Calculated properties

cubic perovskite CsCaBr3, uniaxially strained by +0.5% along [001] | r²SCAN+D3(BJ) | calculated band gap: 5.2 eV
BaPt3B2 (P6/mmm, No. 191), constrained to the BaRh3B2 lattice | HSE06 | calculated band gap: 0.0 eV
Sr3NbSn2O9 (P-3m1, No. 164), constrained to the Ba3NbSn2O9 lattice | HISS | calculated band gap: 0.0 eV
InAl6Sb3As4 (C2/m, No. 12) | HSEsol | calculated band gap: 0.0 eV
ScTl2InCl6 (R3, No. 146), uniaxially strained by -1.5% along [1-100] | LC-ωPBE | calculated band gap: 8.5 eV
BAl2As3 (P3m1) | LDA (VWN) | calculated band gap: 0.4 eV
MnAgZnIn (P4mm, No. 99), uniaxially strained by -0.75% along [110] | LDA | calculated band gap: 0.0 eV
Ba2GeO4 (I4/mmm, No. 139), uniaxially strained by +1% along [001] | HISS | calculated band gap: 5.3 eV
Sc4Au3In (R-3m, No. 166), 3 GPa | HSE06 | calculated band gap: 0.0 eV
ordered Sn0.25Ge0.25Si0.5O2 (Cmmm, No. 65) | HSE06 | calculated band gap: 4.7 eV
Mg2AgAlSe4 (I-42m, No. 121), (001) in-plane biaxial strain of +2.4% | HSE06 | calculated band gap: 2.7 eV
stannite Ag2ZnSnS4, (110) in-plane biaxial strain of +1% | RS-DDH | calculated band gap: 1.4 eV
ordered Mg0.25Cd0.75S (P-43m, No. 215) | B3PW91 | calculated band gap: 3.0 eV
MoNiGa (P-62m), on the lattice of TaNiGa | PBEsol | calculated band gap: 0.0 eV
alpha-GaN | B3LYP | calculated band gap: 3.6 eV [expt.: band gap = 3.4 eV (hexagonal)]
MgCu2GeTe3Se (Cm, No. 8), constrained to the MgCu2SiTe3Se lattice | r²SCAN0 | calculated band gap: 1.9 eV